{"compound": "SrCaC2O6", "space_group": "Pmc2_1", "method": "r2SCAN", "isochoric specific heat at 298 K [J/(g K)]": 0.650}
{"compound": "SiO2", "space_group": "P21/c", "method": "r2SCAN", "isochoric specific heat at 298 K [J/(g K)]": 0.734}
{"compound": "VFeF6", "space_group": "R-3", "method": "r²SCAN+U", "isochoric specific heat at 298 K [J/(g K)]": 0.747}
{"compound": "C10H10CuN6O6", "space_group": "P-1", "method": "r²SCAN+rVV10", "isochoric specific heat at 298 K [J/(g K)]": 0.929}
{"compound": "Gd2SiO4Te", "space_group": "Pbcm", "method": "r2SCAN", "isochoric specific heat at 298 K [J/(g K)]": 0.287}
{"compound": "MnNaSi2O6", "space_group": "C2/c", "method": "r²SCAN+U", "isochoric specific heat at 298 K [J/(g K)]": 0.723}
{"compound": "Co2TeO3Cl2", "space_group": "P2_1/m", "method": "r²SCAN+U+rVV10", "isochoric specific heat at 298 K [J/(g K)]": 0.459}
{"compound": "AlMgBO4", "space_group": "Pnma", "method": "r2SCAN", "isochoric specific heat at 298 K [J/(g K)]": 0.822}
{"compound": "Ca(N2H4)2(BH4)2", "space_group": "C2/m", "method": "r²SCAN+rVV10", "isochoric specific heat at 298 K [J/(g K)]": 1.68}
{"compound": "MnZn2Se3", "space_group": "Cc", "method": "r2SCAN", "isochoric specific heat at 298 K [J/(g K)]": 0.336}
{"compound": "As2SO6", "space_group": "P2_12_12", "method": "r²SCAN+rVV10", "isochoric specific heat at 298 K [J/(g K)]": 0.554}
{"compound": "Ca3SeO10Te2", "space_group": "P2_1", "method": "r2SCAN", "isochoric specific heat at 298 K [J/(g K)]": 0.502}
{"compound": "Mg2K2Si2O7", "space_group": "P-31m", "method": "r2SCAN", "isochoric specific heat at 298 K [J/(g K)]": 0.779}
{"compound": "half-Heusler IrHfSb", "method": "r2SCAN", "isochoric specific heat at 298 K [J/(g K)]": 0.146}
{"compound": "kukharenkoite-(Ce) (Ba2CeC3O9F)", "method": "r²SCAN+U", "isochoric specific heat at 298 K [J/(g K)]": 0.436}
{"compound": "Na2ZnO4H4", "space_group": "P2_1/c", "method": "r2SCAN", "isochoric specific heat at 298 K [J/(g K)]": 0.984}
{"compound": "tetragonal AuCsCl3 perovskite", "space_group": "I4/mmm", "method": "r²SCAN+rVV10", "isochoric specific heat at 298 K [J/(g K)]": 0.273}
{"compound": "Sn6TiF16", "space_group": "C2/c", "method": "r²SCAN+rVV10", "isochoric specific heat at 298 K [J/(g K)]": 0.477}
{"compound": "Al2AuCuSe4", "space_group": "I-42m", "method": "r2SCAN", "isochoric specific heat at 298 K [J/(g K)]": 0.293}
{"compound": "GdRbO2", "space_group": "R-3m", "method": "r2SCAN", "isochoric specific heat at 298 K [J/(g K)]": 0.322}
{"compound": "cubic Rb2GeF6", "space_group": "Fm-3m", "method": "r2SCAN", "isochoric specific heat at 298 K [J/(g K)]": 0.530}
{"compound": "Sr2YAlS5", "space_group": "Cmc21", "method": "r2SCAN", "isochoric specific heat at 298 K [J/(g K)]": 0.452}
{"compound": "HfSnO4", "space_group": "I-4m2", "method": "r2SCAN", "isochoric specific heat at 298 K [J/(g K)]": 0.312}
{"compound": "Ga2SiTe", "space_group": "I-42d", "method": "r²SCAN+rVV10", "isochoric specific heat at 298 K [J/(g K)]": 0.310}
{"compound": "ZnAg2SiTe4", "space_group": "I-42m", "method": "r²SCAN+rVV10", "isochoric specific heat at 298 K [J/(g K)]": 0.233}
{"compound": "GaSbO4", "space_group": "Cmmm", "method": "r2SCAN", "isochoric specific heat at 298 K [J/(g K)]": 0.421}
{"compound": "NaCuSO4F", "space_group": "C2/c", "method": "r2SCAN", "isochoric specific heat at 298 K [J/(g K)]": 0.703}
{"compound": "RhSbS4", "space_group": "C2/m", "method": "r²SCAN+rVV10", "isochoric specific heat at 298 K [J/(g K)]": 0.375}
{"compound": "Rb2Co(H2P2O7)2·2H2O", "space_group": "P-1", "method": "r²SCAN+U", "isochoric specific heat at 298 K [J/(g K)]": 0.692}
{"compound": "ZnCaSi2N4", "space_group": "I-4", "method": "r2SCAN", "isochoric specific heat at 298 K [J/(g K)]": 0.595}
{"compound": "Nd2O2Te", "space_group": "I4/mmm", "method": "r2SCAN", "isochoric specific heat at 298 K [J/(g K)]": 0.243}
{"compound": "SrGe3S4", "space_group": "Pm", "method": "r2SCAN", "isochoric specific heat at 298 K [J/(g K)]": 0.429}